r²SCAN gives Sr2AlSn (P21/m) an optical dielectric constant (real part, 633 nm) of 5.7 and an imaginary dielectric function ε2(633 nm) of 15.